Computed values

CO$_{2}$(a) → CO(a) + O(a) on the Ru(0001) facet by harmonic transition-state theory on optB88-vdW//rev-vdW-DF2 (remark: the same calculation in rev-vdW-DF2 missed its lab check on barriers) → log10 of the forward rate constant in s⁻¹ (200 °C) 11.2, log10 of the forward rate constant in s⁻¹ (300 °C) 11.6, log10 of the forward rate constant in s⁻¹ (400 °C) 11.9, log10 of the backward rate constant in s⁻¹ (300 °C, per site at unit coverages) -1.9, log10 of the reaction probability per collision from the gas (300 °C) -0.7